First-principles data

## third transition state in the aqueous cleavage of the Si-Si bond of SiH-Si at a corner of a ten-atom cage cut from silicon and capped with H, as on a (111) face (a cluster model of silicon) by HF2⁻ with NH4⁺, 3 further explicit waters, etchant at 1 mol/L, its parts already together, associative path; at this point: 2 H transfers
ωB97M-V/SMD//B3LYP-D4 results
Si-Si Wiberg bond order (bond to the leaving group): 0.04
intrinsic atomic orbital charge on the central Si: 0.71 e
intrinsic atomic orbital charge on the leaving Si: -0.14 e

## bare cubic TaN(100), distorted, reaction MoO2Cl2 → MoO2Cl* + Cl* (dissociative adsorption), 1.54 nm² cell
r²SCAN+rVV10 results
remark: its electronic state is in doubt; other bonds change too; the ideal slab's distortion is peculiar to this cell; the saddle may be that of another motion
Bader charge of the reacting Ta atom at the transition state: 1.80 e
Bader charge of the reacting Mo atom at the transition state: 1.36 e
Bader charge of the reacting Cl atom at the transition state: -0.69 e

## iridium monosilicide (IrSi) in Pnma, orthorhombic, isotypic with MnP, axes chosen so that b < a < c
DFT-r2SCAN results
Bader charge of Si (on the site beside 6 Ir and 2 Si): 1.30 e
Bader charge of Ir (on the site beside 6 Si and 2 Ir): -1.30 e

## sinoite (disilicon dinitride oxide), silicon-site cobalt (Co(Si)), charge -2, spin 3/2, about C1 symmetry, nucleus: Co with 1 O at 1.87 Å and 3 N at 1.95 to 1.96 Å, part of the defect and with the most spin
DD-PBE0 on HSE06 geometries results
remark: transition-metal guests' couplings missed their lab check; the orbital term is left out, and may be large
isotropic ⁵⁹Co hyperfine coupling a: -136 MHz
axial ⁵⁹Co hyperfine coupling b (A∥ = a + 2b): 22.9 MHz

## amorphous In-Ga oxide (In:Ga = 1:2), O atom (bonded to 1 In and 2 Ga; 3.14 Å from the defect) at an O vacancy with one H 3.4 Å away (charge +1; as H on metal; the missing O was bonded to 1 In and 3 Ga; the metals nearest to the vacant site are Ga at 1.8 Å, Ga at 2.0 Å, Ga at 2.2 Å, In at 2.7 Å and Ga at 3.3 Å)
HSE06 on r²SCAN geometries results
remark: such values missed their lab check; a learned potential made the glass
quadrupole coupling C_Q of ¹⁷O: 5.65 MHz

## gas-phase protolysis Pt(CH3)2(cod) + H2O2 → Pt(CH3)(OOH)(cod) + CH4, cod: 1,5-cyclooctadiene
ωB97X-D3(BJ) results
activation entropy at 298 K and 1 bar (from separated reactants, singlet path): -170.3 J/(mol K)
zero-point contribution to the activation enthalpy (from separated reactants, singlet path): -6.1 kJ/mol

## (010)-oriented β-Ga2O3 with a hydroxylated surface, 5.8 terminal and 5.8 bridge-bonded OH per nm², reaction O-Ga(NMe2)2* + H2O → O-Ga(NMe2)(OH)* + HNMe2 (co-reactant's ligand exchange; following O-H* + Ga(NMe2)3 → O-Ga(NMe2)2* + HNMe2; the grafted Ga is bonded to one O and one OH of the surface), lateral cell area of 1.37 nm²
r²SCAN+rVV10 results
remark: not checked against measurements
adsorption energy before reaction (negative if bound): -1.00 eV
reaction energy (from the separated reactants to the separated products, at the best site found): -0.58 eV
reaction energy (from the separated reactants to the adsorbed products, before desorption): -0.90 eV

## β-Si3N4(0001) with 6.0 NH2 and 6.0 NH per nm², reaction N-H* + InEt3 → N-InEt2* + C2H6 (first ligand exchange), 1.50 nm² cell
HSE06-D3(BJ)//r²SCAN+rVV10 results
lowest unoccupied level of the slab (after the step, with any gaseous product gone, relative to vacuum): -0.97 eV

## reaction Si3H8* → SiH3SiH2* + SiH3* on Ni/Si-terminated NiSi(111) precovered with 1.9 dmap per nm², 1.54 nm² cell, dmap: 1-dimethylamino-2-propoxide
rev-vdW-DF2 results
remark: this method missed its lab check on clean surfaces' barriers; the layer has a lower arrangement that the search missed; getting through the layer probably has a higher barrier; only an estimate, as no saddle converged
reverse activation barrier from the separately adsorbed products: 1.77 eV
energy of the transition state relative to the gas-phase reactant: -0.05 eV

## α-cristobalite SiO2(101) surface with 4.9 single silanol groups per nm², band of the umbrella of CH3 bonded to Al (2 modes per cell) at the reacting site after the step O-SiMe3* + AlMe3 → O-AlMe2* + SiMe4 (earlier: SiMe3(NMe2) binds at O-H and loses NMe2 as HNMe2), A_cell = 1.6 nm²
rev-vdW-DF2 results
remark: not checked against measurements; the product may have lower forms
infrared intensity (per cell, field normal to the surface): 9.0 km/mol

## amorphous-phase Ru36W24C40, amorphized by a melt-quench cycle
r²SCAN on PBEsol geometries results
remark: some light atoms bonded to each other; not fully relaxed; a learned potential made the glass
rough share of the projected density of states at the Fermi level (on Ru): 63 %
rough share of the projected density of states at the Fermi level (on W): 30 %
rough share of the projected density of states at the Fermi level (on C): 7 %

## Ruddlesden-Popper Sr5Ti4O13 with 1 Sr replaced by Ba per 2 formula units, stress-free cell, P1, ideal RP setting with a ≤ b
DFT-PBEsol results
remark: the same calculation in PBEsol on the r2SCAN+rVV10 structure missed its lab check
optical permittivity along a: 5.87
optical permittivity along b: 5.86
optical permittivity along c: 5.68

## the reaction MoCl4* + SiH3* → MoCl3* + SiH3Cl* on Si-terminated Mo5Si3(110)
harmonic transition-state theory on rev-vdW-DF2 results
remark: this method missed its lab check on barriers; the barrier may be far too high, as the path may not begin at the reactant's lowest pose; the path may not begin at the reactant's pose
log10 of the backward rate constant in s⁻¹ (300 °C, per site at unit coverages): -3.6

## bare SnO2(110) in the rutile structure, ordered monolayer of the thiol C7H8S (R-SH → RS* + H*, R = benzyl, H* on a surface anion)
optB88-vdW on rev-vdW-DF2 geometries results
remark: this kind of calculation missed its lab check; sensitive to the slab's thickness
packing density with the lowest energy per molecule (out of 2.33, 3.11 and 4.66): 2.33 molecules/nm²

## O vacancy in the vicinity of the a-SiO2/a-Al2O3 interface, 6.1 Å into the amorphous SiO2 from interface 1, total charge 0, reaction: among the atoms of Si-Si + HF, a step that breaks F-H and forms Si-H and Si-F
DFT-r2SCAN results
remark: one path at one site in one model; a more direct path may be much lower; may include a change elsewhere in the stack; not checked against measurements
energy of the transition state relative to the neutral site alone and HF in the gas: -0.18 eV

## polar orthorhombic Hf0.5Zr0.5O2 (space group Pca2₁), (011) film under 0% biaxial strain, one quasirandom Hf16Zr16O64 supercell, lowest of the unconstrained polarization-reversal paths found, 32 f.u. reversed
HSE06 on r²SCAN+rVV10 geometries results
remark: not checked against measurements
switching barrier: 66.8 meV per formula unit

## third transition state in the aqueous cleavage of the Si-Si bond of SiH3-SiH3 (a cluster model of silicon) by HF2⁻, 2 further explicit waters, etchant at 1 mol/L, associative path; at this point: Si-F forms and 3 H transfers
B3LYP-D4/C-PCM results
Si-Si distance (bond to the leaving group): 4.208 Å
magnitude of the imaginary frequency: 185 cm-1
Si-F distance (forming bond): 2.208 Å
angle between the forming bond and the bond to the leaving group: 100 degrees

## gallium arsenide (GaAs) in F-43m, cubic, ordered alloy with Si substituting for 1 of 8 As atoms, neutral Ga8As7Si supercell, space group F-43m, (111)[11-2] shear, all other stress components relaxed
DFT-r2SCAN results
strain energy (at 42% shear strain): 269.8 meV/atom

## vanadium aluminum carbide (V2AlC) in P63/mmc, hexagonal, platinum diffusing by the vacancy mechanism, substituting for Al, as a complex with a vacant Al site
DFT-r2SCAN results
magnetic moment of Pt (in the lowest state): 0 μB
relaxation volume (in the lowest state): 0.9 Å³
shortest Pt-V distance (in the lowest state): 2.72 Å
shortest Pt-Al distance (in the lowest state): 2.73 Å

## amorphous oxide with a metal composition of In:Ga:Zn = 2:1:2, O atom (bonded to 1 In and 2 Ga; to 2 In and 2 Ga without the defect; 3.69 Å from the defect) at interstitial H (charge -1; as H on metal; nearest metals In at 1.8 Å, In at 2.2 Å, Ga at 2.7 Å, Zn at 2.8 Å and Ga at 2.9 Å)
DFT-r2SCAN results
remark: such values missed their lab check; a learned potential made the glass; usually not the lowest form at this charge
quadrupole coupling C_Q of ¹⁷O: 5.35 MHz
field-gradient asymmetry η: 0.50

## niobium nitride (NbN) in P-6m2, hexagonal, lithium diffusing by the vacancy mechanism, substituting for Nb, as a complex with a vacant Nb site
DFT-r2SCAN results
Bader charge of Li (at the transition state): 0.85 e
magnetic moment of Li (at the transition state): 0.02 μB
relaxation volume (at the transition state): -7.8 Å³
shortest Li-N distance (at the transition state): 2.08 Å
shortest Li-Nb distance (at the transition state): 2.58 Å

## Hf0.5Zr0.5O2/SiO2 on Si(001), Si atom (bonded to 4 O at 1.59 to 1.69 Å; 2.5 Å from the defect's centre; 0.9 Å into the amorphous SiO2 from the SiO2/Hf0.5Zr0.5O2 interface nearest the channel's lower face) at interstitial H (charge -1; 1.6 Å into the amorphous Hf0.5Zr0.5O2 from the SiO2/Hf0.5Zr0.5O2 interface nearest the channel's lower face) in a stack
PBEsol ΔSCF on HSE06 geometries results
remark: atoms' shifts narrowly missed their lab check; one small model of the interface; includes a wider rearrangement of the stack; the frozen core made Si's shifts 12% too large in test molecules
core-level Si 2p binding-energy shift (relative to the same atom without the defect): -0.14 eV
initial-state part of the Si 2p shift (relative to the same atom without the defect): -0.09 eV
final-state (screening) part of the Si 2p shift (relative to the same atom without the defect): -0.05 eV

## aqueous cleavage of the Si-H bond of Si(OSiH3)2(SiH3)-H (a cluster model of silicon's native oxide) by acid hydrolysis with H3O⁺, 1 M etchant, +3 explicit H2O, direct reaction, no adduct formed
ωB97M-V/C-PCM//B3LYP-D4 results
remark: this method missed its lab check; probably too high, as the hydronium must stay beside the bond
Gibbs energy barrier at 25 °C (largest rise from the reactants or any minimum reached first): 127.5 kJ/mol
log10 of the Eyring rate per bond in s⁻¹ (25 °C, 1 mol/L of etchant): -9.5

## B1 zirconium nitride, zirconium-site palladium (Pd(Zr))
RPBE results
remark: not checked against measurements
lowest principal value of the elastic dipole (positive if it expands the crystal): 3.2 eV
middle principal value of the elastic dipole (positive if it expands the crystal): 4.0 eV
highest principal value of the elastic dipole (positive if it expands the crystal): 6.4 eV